Task: estimate the HSE06 hybrid DFT result for the (001) surface of ZnSb2 (P21/c) (8.6 Å film).
Answer: surface energy 0.43 J/m^2

Q: What does HSE06 hybrid DFT give for orthorhombic CuAsSe(100) surface (Pnma) (11.6 Å film) (remark: doubtful: it includes the strain energy of another functional's geometry)?
A: The surface energy is 0.27 J/m^2.

Q: What does HSE06 hybrid DFT give for rhombohedral Li3CuCl4(11-20) surface (R3m) (3.8 Å film)?
A: The surface energy is 0.16 J/m^2.

Q: What does r²SCAN+rVV10 give for monoclinic Ca2RuSi2(010) surface (C2/m) (4.3 Å film) (remark: doubtful: it includes the strain energy of another functional's geometry)?
A: The surface energy is 1.35 J/m^2.

Task: estimate the DFT (PBEsol) result for tetragonal ordered AlP0.8Sb0.2(100) surface (I-4) (17.7 Å film).
Answer: surface energy 1.35 J/m^2

Task: estimate the r2SCAN meta-GGA result for the (10-10) surface of Hf6ZrTi2 (P6/mmm) (4.2 Å film).
Answer: surface energy 2.16 J/m^2

Q: What does r²SCAN+SOC give for the (100) face of monoclinic cesium tetrafluoroarsenite (CsAsF4) (C2) (11.4 Å film) (remark: doubtful: it includes the strain energy of another functional's geometry)?
A: The surface energy is 0.09 J/m^2.

Task: estimate the PET-OMat-S (machine-learned potential) result for trigonal SrGa2Si2(11-20) surface (P-3m1) (6.3 Å film).
Answer: surface energy 0.59 J/m^2

Q: What does HSE06 hybrid DFT give for rhombohedral Mn2AuN(11-20) surface (R-3m) (8.6 Å film) (remark: doubtful: it includes the strain energy of another functional's geometry)?
A: The surface energy is 1.09 J/m^2.

Task: estimate the r²SCAN+rVV10 result for tetragonal Ag2TeI4(100) surface (I4/m) (12.0 Å film) (remark: doubtful: it includes the strain energy of another functional's geometry).
Answer: surface energy 0.29 J/m^2

Q: What does r²SCAN+SOC give for triclinic Ta10Nb3(010) surface (P-1) (5.4 Å film) (remark: doubtful: it includes the strain energy of another functional's geometry)?
A: The surface energy is 3.00 J/m^2.

Q: What does r²SCAN+SOC give for tetragonal TiTa2NbC4(110) surface (P4mm) (11.0 Å film)?
A: The surface energy is 1.72 J/m^2.

Q: What does HSE06 hybrid DFT give for the (101) surface of Ca4PdAg (P4/mcc) (9.5 Å film) (remark: doubtful: it includes the strain energy of another functional's geometry)?
A: The surface energy is 0.53 J/m^2.

Task: estimate the r2SCAN meta-GGA result for tetragonal Pt5Al(110) surface (P4/mmm) (9.8 Å film).
Answer: surface energy 1.89 J/m^2

Q: What does r²SCAN+SOC give for orthorhombic Mg3PtPd(010) surface (Cmcm) (15.9 Å film) (remark: doubtful: it includes the strain energy of another functional's geometry)?
A: The surface energy is 0.64 J/m^2.

Q: What does r²SCAN+SOC give for rhombohedral Au6Cu7(10-11) surface (R-3m) (12.6 Å film) (remark: doubtful: it includes the strain energy of another functional's geometry)?
A: The surface energy is 1.22 J/m^2.

Q: What does HSEsol give for the (110) surface of GdNbO4 (C2/c) (14.4 Å film) (remark: doubtful: it includes the strain energy of another functional's geometry)?
A: The surface energy is 1.19 J/m^2.

Q: What does PET-MAD-S 1.6 (machine-learned potential) give for hexagonal Zr3Pt2AuAl3(10-10) surface (P-62m) (11.8 Å film)?
A: The surface energy is 2.11 J/m^2.

Task: estimate the r²SCAN+rVV10 result for tetragonal CoNiCu3Al5(110) surface (P4mm) (6.2 Å film).
Answer: surface energy 1.69 J/m^2

Task: estimate the DFT (PBEsol) result for orthorhombic MnCoB2(010) surface (Pmc21) (4.0 Å film).
Answer: surface energy 3.13 J/m^2

Task: estimate the DFT (PBEsol) result for cubic Nb4SbSe8(001) surface (F-43m) (5.3 Å film).
Answer: surface energy 0.40 J/m^2

Task: estimate the DFT (PBEsol) result for the (101) surface of Ir5Pt (P4/mmm) (10.6 Å film).
Answer: surface energy 2.90 J/m^2

Q: What does HSE06 hybrid DFT give for the (001) surface of PdTeI (P42/mmc) (11.2 Å film) (remark: doubtful: it includes the strain energy of another functional's geometry)?
A: The surface energy is 0.08 J/m^2.

Task: estimate the r2SCAN meta-GGA result for tetragonal Ti6CBi2(101) surface (I4/mmm) (19.4 Å film) (remark: doubtful: it includes the strain energy of another functional's geometry).
Answer: surface energy 1.17 J/m^2

Q: What does DFT (PBEsol) give for the (101) surface of Sc2Cu2Bi (P4/mbm) (8.4 Å film)?
A: The surface energy is 1.33 J/m^2.

Q: What does DFT (PBEsol) give for Hf2AlN MAX phase(11-20) surface (7.9 Å film)?
A: The surface energy is 2.29 J/m^2.

Task: estimate the r2SCAN meta-GGA result for rhombohedral MnHgSe2(11-20) surface (R-3m) (8.4 Å film).
Answer: surface energy 0.51 J/m^2

Q: What does DFT-LDA give for the (001) surface of Ti5WRu6 (Immm) (12.9 Å film) (remark: doubtful: it includes the strain energy of another functional's geometry)?
A: The surface energy is 2.86 J/m^2.

Task: estimate the DFT-LDA result for the (110) surface of Cu2CdGeSe4 (Pmn21) (10.4 Å film) (remark: doubtful: it includes the strain energy of another functional's geometry).
Answer: surface energy 0.40 J/m^2

Task: estimate the SevenNet-l3i5 (machine-learned potential) result for the (11-20) surface of Co5Cu2 (R-3m) (4.9 Å film).
Answer: surface energy 2.38 J/m^2

Task: estimate the DFT-LDA result for cubic Mn2ZnGa(110) surface (Fm-3m) (8.3 Å film) (remark: doubtful: it includes the strain energy of another functional's geometry).
Answer: surface energy 2.06 J/m^2

Q: What does r2SCAN meta-GGA give for tetragonal HfPd2Si2(100) surface (I4/mmm) (7.8 Å film)?
A: The surface energy is 1.85 J/m^2.